solid Cu(C11H19O2)(C8H18Si2) (C11H19O2 has SMILES CC(C)CC(=O)C=C([O-])C(C)(C)C, C8H18Si2 has SMILES C[Si](C)(C)C#C[Si](C)(C)C), molecular crystal, SG P21/c, 4 f.u./primitive cell
functional: rev-vdW-DF2
remark: this method missed its lab check on differences between like compounds; melting and decomposition are ignored; this method overstates metal-organics' vapor pressures, on average over tenfold; a very soft mode may overstate the entropy and pressure; this functional's sublimation energies depend on the pseudopotentials
base-10 logarithm of the vapor pressure in Pa at 75 °C: -0.5

amorphous In-Zn oxide (In:Zn = 1:1), O atom (neighbours In at 2.02 Å (which has 5 O), In at 2.05 Å (5 O), Zn at 2.09 Å (5 O), Zn at 2.33 Å (5 O); 2.54 Å from the defect) at an O vacancy (charge +2; the missing O was bonded to 3 In and 1 Zn; nearest metals Zn at 1.8 Å, In at 2.5 Å, In at 2.7 Å, In at 2.7 Å and Zn at 3.0 Å)
functional: LAK ΔSCF on r2SCAN geometries
remark: not checked against measurements; a learned potential made the glass; includes a lasting rearrangement of the glass; without the cell's charged background, about 0.2 eV higher per unit of positive charge
oxygen 1s core-level binding energy minus its mean value in the film without defects: -0.51 eV

cleavage of the Ta–O bond by aqueous F⁻ in the TaO(OH)₂-OTaO(OH)₂ cluster model of Ta₂O₅, explicit solvation by 4 further H2O, 1 mol dm⁻³ etchant, mechanism in which the metal first coordinates the new ligand
functional: PBE0-D3(BJ)/SMD//B3LYP-D4
remark: this method missed its lab check; includes the metal's uptake of water; the metal may hold too few waters; forms with a further bridge, which can be much lower, were left out
product-complex free energy at 25 °C, referenced to the free reactants: -73.4 kJ/mol

α-cristobalite SiO₂(101) surface with 4.9 single silanol groups/nm², reaction O-SnBr3* + H2O → O-SnBr2(OH)* + HBr (co-reactant's ligand exchange; following O-H* + SnBr4 → O-SnBr3* + HBr; the grafted Sn is bonded to one O of the surface), 1.63 nm² surface cell
functional: HSE06-D3(BJ)//r2SCAN+rVV10
remark: r2SCAN+rVV10 missed its lab check on barriers
ΔE‡ relative to the adsorbed reactants: 1.15 eV
relative energy of the TS (separated reactants = 0): 0.25 eV
ΔE‡_rev (adsorbed products → TS): 0.10 eV
overall energy barrier including desorption (largest rise from any state to a subsequent one): 1.55 eV

ScAl (Pm-3m), Mo on Sc's site, rich limits set by the pure elements or spontaneous vacancies, ignoring other compounds
functional: r2SCAN
remark: not checked against measurements
Mo impurity formation energy in the Sc-rich limit, referenced to bulk Mo: 1.74 eV
Mo impurity formation energy in the Al-rich limit, referenced to bulk Mo: 0.76 eV

4H-SiC (P63mc), Be on Si's site next to P on Si's site, 4H polytype, charge 0, C1 symmetry, atom: the defect's Be, with 4 C as neighbours
functional: r2SCAN
highest single-atom vibrational wavenumber with all other atoms frozen: 616 cm⁻¹
second-highest vibrational wavenumber from the single-atom partial Hessian (all other atoms frozen): 573 cm⁻¹
Einstein wavenumber along the softest principal axis (all other atoms fixed): 391 cm⁻¹

amorphous In-Zn oxide (In:Zn = 1:5), Zn atom (bonded to 4 O; to 5 O without the defect; 3.03 Å from the defect) at interstitial H (charge +1; as a hydroxyl; nearest metals Zn at 2.2 Å, Zn at 2.4 Å, Zn at 2.5 Å, Zn at 2.6 Å and Zn at 3.0 Å)
functional: r2SCAN
remark: such values missed their lab check; a learned potential made the glass; includes a lasting rearrangement of the glass
⁶⁷Zn quadrupole coupling constant (C_Q): 21.8 MHz
quadrupole asymmetry parameter η: 0.74

HfZrO4 (Pc), C on O's site next to La on Hf's site, polar orthorhombic phase, Hf and Zr in alternate (001) planes, charge 0, spin 1/2, on the O site with 2 Hf and 2 Zr at a mean 2.19 Å, about C1 symmetry, nucleus: Zr with 7 O at 2.00 to 2.58 Å and 1 C at 2.15 Å, 2.15 Å from the atom with the most spin
functional: r2SCAN on HSE06 geometries
remark: this charge is never the stable one; the isotropic part is numerically unsure by about 3 MHz; the isotropic part lacks core polarization; in a test radical the isotropic part was over 25% off the all-electron value
isotropic ⁹¹Zr HFCC: 10.1 MHz

amorphous In-Ga-Zn oxide (In:Ga:Zn = 1:2:1), Ga atom (bonded to 4 O; 3.52 Å from the defect) at an O vacancy (charge 0; the missing O was bonded to 1 In and 3 Ga; nearest metals Ga at 1.4 Å, In at 2.0 Å, Ga at 2.3 Å, Ga at 2.6 Å and Ga at 3.5 Å)
functional: LAK on r2SCAN geometries
remark: such values missed their lab check; a learned potential made the glass
⁷¹Ga QCC (C_Q): 10.3 MHz

gaseous Al(CH3)(PH2)Cl
functional: ωB97X-D3(BJ)
net dipole moment: 2.00 D

W (Im3̄m), random substitution of tungsten by sulfur, c = 3.0/100 per lattice site
functional: LDA on PBEsol geometries
density of states at the Fermi level: 0.47 states/(eV atom)

Zn diffusion along the Σ11 (113)[1-10] symmetric tilt grain boundary in fcc Rh
functional: RPBE
remark: the same calculation in r2SCAN missed its lab check
segregation energy from the Rh lattice interior, most stable bulk site as reference (negative = stable segregation): -0.13 eV

amorphous Ga-Zn oxide (Ga:Zn = 1:5), O atom (bonded to 4 Zn; 3.82 Å from the defect) at interstitial H (charge -1; as a hydroxyl; nearest metals Zn at 2.3 Å, Zn at 2.3 Å, Zn at 2.4 Å, Zn at 2.6 Å and Zn at 2.9 Å)
functional: r2SCAN
remark: such values missed their lab check; a learned potential made the glass; it may ionize in a larger cell; metals trap two of the electrons, and in HSE06 such forms are almost never as stable as charge +1; includes a lasting rearrangement of the glass; the sign means little, as η is near 1
oxygen-17 quadrupolar coupling C_Q: -1.68 MHz
quadrupole asymmetry parameter η: 0.94

Ir(111) with one fcc-bound O atom per four top-layer Ir atoms (2×2 periodicity), F atom (bonded to C; one of 2 alike) of intact adsorbed CF3, coverage = 0.98/nm2
functional: r2SCAN ΔSCF on r2SCAN+rVV10 geometries
remark: its lab check passed, but had no case like this; a bond of the surface opens
F 1s core-level binding energy (CLBE, Fermi-level reference, aligned to one measured peak): 686.73 eV

A-La₂O₃, silicon–oxygen complex (Si(La)–Oᵢ), charge +2, spin 1/2, about Cs symmetry, nucleus: Si with 4 O at 1.65 to 1.68 Å, part of the defect, 2.96 Å from the atom with the most spin
functional: PBEsol on HSE06 geometries
Voronoi spin population of the atom: -0.001 electrons

the reaction MoO2I2* → MoO2I* + I* on Mo(321) precovered with 5.4 Al per nm², 1.11 nm² cell
functional: harmonic transition-state theory on optB88-vdW//rev-vdW-DF2
remark: the same calculation in rev-vdW-DF2 missed its lab check on clean surfaces' barriers; may be too fast, as any rise to the separated fragments isn't counted
log10 of the reactive uptake coefficient per gas-surface collision at T = 300 °C: 0.0

Si, substitutional cerium dopant
functional: HSE06
remark: not converged with the cell's size; a charge may not be stable; not checked against measurements
emission bandwidth at room temperature for hole capture by a center of charge 0: 0.24 eV

amorphous In-Zn oxide (In:Zn = 5:1), O atom (bonded to 3 In at 2.09 to 2.13 Å) (the higher in coupling of 2 such), defect-free, quenched sample 6
functional: r2SCAN with semicore states
remark: such values missed their lab check; a learned potential made the glass
oxygen-17 quadrupolar coupling C_Q: 5.56 MHz

Ta₅N₆ (P6₃/mcm), palladium interstitial defect
functional: PBEsol on r2SCAN geometries
remark: not checked against measurements
heat of solution of Pd from bulk palladium: 3.99 eV

amorphous InGaZnO4 with 6.9 OH per nm², band of the bend of OH bonded to two Zn (the higher in wavenumber of 2 such; one mode per cell) at the reacting site after the step O-MoO2Cl* + H2O → O-MoO2(OH)* + HCl (earlier: MoO2Cl2 binds at O-H and loses Cl as HCl), 1.2 nm² cell
functional: rev-vdW-DF2
remark: not checked against measurements; one small patch, and a learned potential made the glass; the product may have lower forms
infrared band strength per cell for out-of-plane polarisation: 2.8 km/mol

combined attack of HF and H₃O⁺ on an AlF₂(H₂O)-OAl(OH)₂(H₂O) cluster representing Al₂O₃ with Al–O bond rupture in aqueous medium, 3 additional explicit water molecules, 1 M preassociated etchant, incoming ligand binds to the metal first
functional: ωB97M-V/SMD//B3LYP-D4
remark: this method missed its lab check; the metal has fewer neighbors than in many solids, so may react far more easily than its film; the metal may hold too few waters; ωB97M-V's barriers on metals are below measured ones; forms with a further bridge, which can be much lower, were left out
ΔG‡(25 °C, largest rise from reactants or any earlier minimum): 42.9 kJ/mol
log10 of the per-bond transition state theory rate in s⁻¹ at 25 °C with 1 M preformed etchant complex: 5.3

Al on Ga's site with added F near the interface of amorphous HfO2 on amorphous InGaZnO4, 2.9 Å into the amorphous InGaZnO4 from interface 1
functional: HSE06
remark: one site in one model; a metastable level; involves a charge at which the stack's own anions bond to each other; this method missed its lab check
+1/0 CTL referenced to the VBM of amorphous InGaZnO₄: 1.75 eV

cubic Y₂O₃, calcium–nitrogen complex (Ca(Y)–N(O)), charge +1, spin 1/2, on the Y site with 6 O at a mean 2.28 Å, about C1 symmetry, nucleus: Y with 6 O at 2.24 to 2.35 Å, 5.01 Å from the atom with the most spin
functional: PBEsol on HSE06 geometries
Voronoi spin population of the atom: 0.001 electrons

Ge (Fd3̄m), substitutional N on the Ge site at a perfect screw dislocation, Burgers vector 1/2⟨110⟩, line along ⟨110⟩, core structure: glide set, reconstructed with a double period, one defect per 16.1 Å of line
functional: r2SCAN
remark: not checked against measurements
charge transition level ε(+1/0) in the bulk, relative to the VBM: 0.11 eV
charge transition level ε(0/-1) in the bulk, relative to the VBM: 0.22 eV

CF₂ on Pt(111) bearing a (2×2) quarter layer of O at fcc sites, 0.94 intact molecules per nm²
functional: vdW-DF2
remark: not checked against measurements; at best metastable, as a reacted form is lower in r2SCAN+rVV10; a bond of the surface opens
adsorption energy E_ads (negative = exothermic): -2.48 eV

F absorbed interstitially just beneath the TiSi(210) surface with Si/Ti termination, axes b < c < a, 1.0 F atoms/nm², most stable site 2.15 to 4.3 Å deep
functional: rev-vdW-DF2
remark: this method missed its lab check on pure metals
absorption energy of fluorine with respect to gaseous HF minus half a molecule of H₂ (negative values are exothermic): 1.72 eV
ΔE vs. F(ads): 3.23 eV

amorphous In-Zn oxide (In:Zn = 1:2), O atom (bonded to 1 In and 3 Zn; 3.25 Å from the defect) at interstitial H (charge +1; as a hydroxyl; nearest metals Zn at 2.3 Å, Zn at 2.4 Å, Zn at 2.6 Å, Zn at 2.6 Å and Zn at 2.6 Å)
functional: r2SCAN
remark: not checked against measurements; a learned potential made the glass; without the cell's charged background, about 0.2 eV higher per unit of positive charge; with the core hole its sign may differ
initial-state O 1s core-level binding energy shift relative to the O average in the defect-free film: 0.52 eV
defect-induced initial-state shift in the O 1s binding energy of the same atom: 0.22 eV

wurtzite BeO (P6₃mc), fluorine–fluorine complex (F(O)–F(O)), lowest-energy configuration for each charge state
functional: HSE06
remark: not checked against measurements
defect relaxation volume in charge state -2 at E_F = E_VBM: 18.0 Å³
relaxation volume in charge state -2 with the Fermi level at the conduction band minimum: 1.9 Å³
∂E^f/∂ε_biax, (001) plane, tensile ε > 0, q = -2, E_F = VBM: -433 meV/%
strain derivative of the defect formation energy for uniaxial stress along [100] (tensile strain positive), charge state -2, E_F at the VBM, minimum over defect orientations: -236 meV/%
max ∂E_form/∂ε for [100] uniaxial stress, tension positive, maximum taken over orientations, charge state q = -2, ε_F = VBM: -39 meV/%

β-Ga₂O₃, calcium–germanium complex (Ca(Ga)–Ge(Ga)), charge +1, spin 1/2, on the Ga site with 4 O at a mean 1.84 Å and the Ga site with 6 O at a mean 2.00 Å, about C1 symmetry, nucleus: Ga with 6 O at 1.94 to 2.09 Å, 4.4 Å from the atom with the most spin
functional: PBEsol on HSE06 geometries
⁶⁹Ga quadrupole coupling constant: 11.8 MHz
Voronoi spin population of the atom: 0.000 electrons

CH on S's site in free-standing monolayer 1T-ZrS2
functional: HSE06
remark: not checked against measurements
formation energy when neutral (from graphite, H2 gas and α-S): 4.18 eV

MgO, aluminum–hydrogen complex (Al(Mg)–Hᵢ), charge +1, spin 1/2, about Cs symmetry, nucleus: O with 1 Al at 1.89 Å, 1 H at 1.98 Å and 5 Mg at 2.07 to 2.43 Å, 1.98 Å from the atom with the most spin
functional: HSE06
remark: this charge is never the stable one
p-orbital spin population in the atom's PAW sphere: 0.082 electrons

an O dangling bond (backed by one Si) near the interface of SiO2 on 3C-SiC(001), 3.6 Å into the amorphous SiO2 from interface 1
functional: HSE06
remark: one site in one model; its depth differs with its charge; this method missed its lab check; includes rebonding
vertical level above valence band of 3C-SiC (charge 0 to -1): 2.55 eV
ionic relaxation energy in charge state -1 after a vertical transition from charge state 0: 1.27 eV
mass-weighted structural difference between the equilibrium geometries in charge states 0 and -1: 6.6 amu^½ Å